compound & symmetry & functional & V/N [Å3/atom] \\
\hline
BaCo$_{2}$P$_{4}$ & No. 139 & MACE-MPA-0 (machine-learned potential) & 18 \\
MgCu2In2S5 & Cm & PET-MAD-S 1.6 (machine-learned potential) & 22 \\